First-principles data

Within r2SCAN, CeTh2PuS4 (#10) is found to have a formation energy from the elements of -2.15 eV per atom.
TiCoNiCu (#47) was studied in r2SCAN, where its formation energy from the elements equals -0.22 eV per atom.
CaMg2WO6 (#146) was studied in r2SCAN, where its formation energy from the elements equals -2.83 eV per atom.
LaPd2Au4 (#139) was studied in r2SCAN, where its formation energy from the elements equals -0.56 eV per atom.
Within r2SCAN, Sc5Sb2P (#62) is found to have a formation energy from the elements of -1.13 eV per atom.
Within r2SCAN+rVV10, K2PuSnBr8 (#10) is found to have a formation energy from the elements of -1.49 eV per atom.
Within r2SCAN, Ba5Ga2Al3Ge (#187) is found to have a formation energy from the elements of -0.49 eV per atom.
Within r2SCAN, Cs4B9S9 (P-1) is found to have a formation energy from the elements of -0.91 eV per atom.
Within r2SCAN, La2IrPt3As4 (P-4m2) is found to have a formation energy from the elements of -0.95 eV per atom.
TiNi4Pt (F-43m) was studied in r2SCAN, where its formation energy from the elements equals -0.40 eV per atom.
Within r2SCAN, CrPd14Cu (#123) is found to have a formation energy from the elements of -0.05 eV per atom.
Within r2SCAN, LaPdZn11 (C2/m) is found to have a formation energy from the elements of -0.29 eV per atom.
CsTmMnBr6 (#149) was studied in r2SCAN+U+rVV10, where its formation energy from the elements equals -1.82 eV per atom.
Within r2SCAN, TiNbAs (Pmmn) is found to have a formation energy from the elements of -0.75 eV per atom.
Ru5Si3 (#193) was studied in r2SCAN, where its formation energy from the elements equals -0.43 eV per atom.
Within r2SCAN, Sr4AuIn (Pnma) is found to have a formation energy from the elements of -0.46 eV per atom.
Within r2SCAN+rVV10, Y6Ge2Te3Se (#12) is found to have a formation energy from the elements of -1.60 eV per atom.
Within r2SCAN, Ti4WCo5 (#123) is found to have a formation energy from the elements of -0.29 eV per atom.
RaAl2S4 (Cccm) was studied in r2SCAN+rVV10, where its formation energy from the elements equals -1.71 eV per atom.
KGdMnSe3 (Cmcm) was studied in r2SCAN+rVV10, where its formation energy from the elements equals -1.64 eV per atom.
Sn5AsP4 (Immm) was studied in r2SCAN, where its formation energy from the elements equals -0.01 eV per atom.
HfZrPt6 (#123) was studied in r2SCAN, where its formation energy from the elements equals -1.12 eV per atom.
Ca2TaWN5 (#36) was studied in r2SCAN, where its formation energy from the elements equals -1.15 eV per atom.
DyAsO (Imm2) was studied in r2SCAN, where its formation energy from the elements equals -2.58 eV per atom.
La4BiPS2 (#10) was studied in r2SCAN+rVV10, where its formation energy from the elements equals -1.97 eV per atom.
K2Mn(SO4)F3 (P21/c) was studied in r2SCAN+U, where its formation energy from the elements equals -2.42 eV per atom.
Ag3(SO4)Cl (#215) was studied in r2SCAN, where its formation energy from the elements equals -0.88 eV per atom.
trigonal PuGa3 was studied in r2SCAN, where its formation energy from the elements equals -0.47 eV per atom.
Ga2SnI8 (C2/m) was studied in r2SCAN+rVV10, where its formation energy from the elements equals -0.53 eV per atom.
Within r2SCAN, CrFe4Ga (Imma) is found to have a formation energy from the elements of 0.04 eV per atom.
Within r2SCAN, Hf4FeCu (#123) is found to have a formation energy from the elements of -0.07 eV per atom.
Within r2SCAN, RbY(SO4)2 (#147) is found to have a formation energy from the elements of -2.26 eV per atom.